Calculated properties

MACE-MPA-0 (machine-learned potential) gives Hf substituting for Ca (site 2 of 3) in Ca2MgAg3 [P-3m1] (1 in 12) a substitutional energy of 0.80 eV. AM05 predicts that a Pb<sub>Ga</sub> center (site 4 of 4) in Ga<sub>2</sub>Al<sub>2</sub>AsSb<sub>3</sub> [Pm] (1 out of 8) (remark: doubtful: it includes the strain energy of another functional's geometry) has a substitutional energy of 1.18 eV. PBEsol gives Sb substituting for As in Ca2ZnNAs [P4/mmm] (1 in 6) a substitutional energy of 0.33 eV. r²SCAN predicts that Hf substituting for Ti in TiW2 [Fd-3m] (1 in 8) has a substitutional energy of -0.59 eV. r²SCAN predicts that a Ga<sub>Si</sub> center in indium disilicate [Fd-3m] (1 out of 8) has a substitutional energy of 4.63 eV. r2SCAN+D4 predicts that Se substituting for Bi in Bi2Si3O9 [P63/m] (1 in 4) has a substitutional energy of 5.41 eV. rMS-RPBEl gives Mg substituting for Al in InAlAs2 [P3m1] (1 in 9) a substitutional energy of 0.38 eV. PBEsol gives a Ni substitutional on Sn in stannite SnHgCu₂Te₄ (1 of 4 replaced) (remark: doubtful) a substitutional energy of 0.81 eV. PET-OMat-S (machine-learned potential) predicts that a Fe<sub>Ir</sub> center (next to 10 Ir and 2 Mn) in MnIr<sub>8</sub> [I4/mmm] (1 out of 24) has a substitutional energy of 0.03 eV. r²SCAN gives a Pb<sub>Ga</sub> center in Sr<sub>6</sub>RhGa<sub>2</sub> [P31m] (1 out of 6) a substitutional energy of -0.96 eV. HSE06 predicts that a P<sub>Ge</sub> center in GeSi<sub>7</sub> [C2/m] (1 out of 6) (remark: doubtful: it includes the strain energy of another functional's geometry) has a substitutional energy of 0.53 eV. HSE06 gives a Zn<sub>Mn</sub> center (site 1 of 2) in RuMn<sub>3</sub>S<sub>6</sub> [R-3] (1 out of 9) (remark: not the ground state; doubtful: it includes the strain energy of another functional's geometry) a substitutional energy of 0.91 eV. PET-OMAD-S (machine-learned potential) predicts that a Bi<sub>In</sub> center (site 1 of 2) in In<sub>3</sub>Te<sub>4</sub> [R-3m] (1 out of 12) (remark: doubtful: it includes the strain energy of another functional's geometry) has a substitutional energy of 0.26 eV. r²SCAN gives a Sb<sub>Ca</sub> center (8-fold site) in Ca<sub>4</sub>IrO<sub>6</sub> [R-3c] (1 out of 16) a substitutional energy of 4.81 eV. SOGGA predicts that a Cu<sub>Rh</sub> center in SrRhNiGa<sub>2</sub> [I-4m2] (1 out of 5) (remark: doubtful: it includes the strain energy of another functional's geometry) has a substitutional energy of 1.13 eV. rVV10 gives an As<sub>Se</sub> center (next to 3 Pt) in Sn<sub>3</sub>PtS<sub>6</sub>Se<sub>2</sub> [P3m1] (1 out of 6) a substitutional energy of 0.64 eV. r2SCAN+D4 predicts that a Sb<sub>Te</sub> center in KTlTe<sub>2</sub> [I4/mcm] (1 out of 16) has a substitutional energy of 1.47 eV. PET-MAD-S 1.6 (machine-learned potential) predicts that a Mo<sub>Ta</sub> center (site 4 of 5) in Ta<sub>5</sub>NbC<sub>3</sub> [P3m1] (1 out of 20) has a substitutional energy of 0.88 eV. PBEsol gives an O<sub>N</sub> center (next to 2 Ga and 2 In) in InGa<sub>3</sub>N<sub>4</sub> [Pmm2] (1 out of 16) (remark: doubtful) a substitutional energy of -1.68 eV. r²SCAN gives Ti substituting for Ta in TaW2Mo3 [P4/mmm] (1 in 4) (remark: doubtful) a substitutional energy of -0.10 eV. LDA gives a Nb<sub>V</sub> center (site 2 of 3) in Ba<sub>5</sub>V<sub>5</sub>O<sub>14</sub> [P-3m1] (1 out of 5) (remark: doubtful: it includes the strain energy of another functional's geometry) a substitutional energy of 0.52 eV. PET-OMat-S (machine-learned potential) predicts that a Ti<sub>Sn</sub> center in IrSn<sub>2</sub> [Fm-3m] (1 out of 16) has a substitutional energy of -0.76 eV. HSE06 gives a Nb<sub>Ta</sub> center (site 1 of 2) in TiTa<sub>2</sub>WN<sub>4</sub> [P3m1] (1 out of 8) a substitutional energy of -0.06 eV. BEEF-vdW predicts that a Ti<sub>Zr</sub> center (8-fold site) in ZrNiCuAl [P-6m2] (1 out of 8) (remark: doubtful: it includes the strain energy of another functional's geometry) has a substitutional energy of 0.46 eV.